DFT results

compound	space group	case	method	remark	result
decomposition of Al(CH3)2Cl* to Al(CH3)Cl* + CH3* on I-covered Al/Sc-terminated Al3Sc(111) at 5.2 I/nm²	-	A = 1.16 nm²	rev-vdW-DF2	the layer rearranges into a higher form than its reference, and a lower one may exist	Al-C distance in the transition state (breaking bond) 2.99 Å; magnitude of the transition state's imaginary frequency (rigid slab) 79 cm-1; net Bader charge on the adsorbate in the transition state -0.98 e; zero-point correction to the forward barrier -0.01 eV
amorphous In-Ga-Zn oxide (In:Ga:Zn = 2:3:1)	-	O atom (bonded to 1 In and 2 Ga; to 2 Ga without the defect; 2.55 Å from the defect) at interstitial H (charge -1; as H on metal; nearest metals Ga at 1.7 Å, Zn at 1.7 Å, Ga at 2.5 Å, In at 3.5 Å and In at 3.6 Å)	HSE06 on r2SCAN geometries	such values missed their lab check; a learned potential made the glass; usually not the lowest form at this charge; includes a lasting rearrangement of the glass	quadrupole coupling C_Q of ¹⁷O 6.50 MHz
α-Al2O3	R-3c	C on O's site, net spin 0 μB at charge +6 and 1 μB at charge +5, in a metastable form at charge +5	DD-r2SCAN	it has rearranged away from the named sites; one charge is never the lowest (negative U); the same atoms are lower as another defect; an unsure charge correction; such values missed their lab check	relaxation energy (charge +6, from the geometry of charge +5) 1.88 eV; Huang Rhys factor (charge +6, from the geometry of charge +5) 43; effective phonon energy (charge +6, along the +6/+5 configuration coordinate) 38 meV; relaxation energy (charge +5, from the geometry of charge +6) 2.04 eV; Huang Rhys factor (charge +5, from the geometry of charge +6) 43; effective phonon energy (charge +5, along the +6/+5 configuration coordinate) 42 meV
β-Si3N4	-	H-Ti pair (H_i–Ti_Si), minimum-energy configuration at every charge state	HSE06	the supercell may bias an open shell's anisotropy; not checked against measurements	slope of the formation energy with tensile biaxial strain in the (001) plane (charge 0) -201 meV/%; slope of the formation energy with tensile strain under uniaxial stress along [100] (charge 0, minimum over orientations) -129 meV/%; slope of the formation energy with tensile strain under uniaxial stress along [100] (charge 0, maximum over orientations) 15 meV/%
amorphous In-Ga-Zn oxide (In:Ga:Zn = 1:1:2)	-	O atom (bonded to 1 Ga and 2 Zn; 2.97 Å from the defect) at an O vacancy (charge +2; the missing O was bonded to 1 Ga and 2 Zn; nearest metals Zn at 2.4 Å, Zn at 2.5 Å, Ga at 3.0 Å, Zn at 3.1 Å and Ga at 3.3 Å)	HSE06 on r2SCAN geometries	such values missed their lab check; a learned potential made the glass	quadrupole coupling C_Q of ¹⁷O 4.76 MHz
Si-O bond breaking by HF(aq) in SiO2 modeled as a SiF3-OSi(OH)F2 cluster	-	with 3 extra explicit water molecules and 1 M etchant, via an associative route	ωB97M-V/C-PCM//B3LYP-D4	this method missed its lab check	Gibbs energy of the product complex relative to the separated reactants (25 °C) 11.2 kJ/mol
SiH3CH3* → SiH2CH3* + H* on Si-terminated C54-TiSi2(111) with 15.4 F/nm² preadsorbed	-	A = 1.36 nm²	harmonic transition-state theory on optB88-vdW//rev-vdW-DF2	the same calculation in rev-vdW-DF2 missed its lab check on clean surfaces' barriers; the surface itself rearranges; the layer rearranges into a lower form than its reference; the layer has a lower arrangement that the search missed; counts from the reactant's rearranged layer; the top may be too high, as its layer is in a higher form than the reactant's; may include a further rebuilding of the surface	log10 of the forward rate constant in s⁻¹ (200 °C) -11.0; log10 of the forward rate constant in s⁻¹ (300 °C) -7.3; log10 of the forward rate constant in s⁻¹ (400 °C) -4.6
amorphous multicomponent oxide with In, Ga and Zn cations in a mole ratio of 1:1:4	-	O atom (bonded to 2 In and 2 Zn at 1.97 to 2.48 Å), no defects, quench #6	r2SCAN with semicore states	such values missed their lab check; a learned potential made the glass	quadrupole coupling C_Q of ¹⁷O 1.78 MHz
NbSi2	P6222	Re migration by the interstitial mechanism	r2SCAN	-	Bader charge of Re (in the lowest state) -2.30 e; magnetic moment of Re (in the lowest state) 0 μB; relaxation volume (in the lowest state) 24.2 Å³; shortest Re-Si distance (in the lowest state) 2.25 Å; shortest Re-Nb distance (in the lowest state) 2.62 Å
Si on Sn's site in free-standing monolayer SnSe (puckered)	-	-	HSE06	one charge is never the lowest in HSE06 (negative U); an unsure charge correction; such values missed their lab check	transition level above valence band (+2/+1) 0.54 eV; transition level below conduction band (+2/+1) 1.06 eV; transition level relative to the vacuum level (+2/+1) -4.23 eV
PtF6* + B* → PtF5* + BF* on Pt(111)	-	-	rev-vdW-DF2	-	Pt-F distance in the transition state (breaking bond) 2.01 Å; F-B distance in the transition state (forming bond) 2.23 Å; magnitude of the transition state's imaginary frequency (rigid slab) 27 cm-1; net Bader charge on the adsorbate in the transition state -0.33 e; zero-point correction to the forward barrier -0.02 eV
Al-on-Ga substitutional defect near the amorphous HfO2/amorphous InGaZnO4 heterointerface	-	z = 2.9 Å into amorphous InGaZnO4, with z = 0 at interface 1	HSE06	one site in one model; a metastable level; the glass itself may hold the carrier; this method missed its lab check	transition level above valence band of amorphous InGaZnO4 (+1/0) 0.98 eV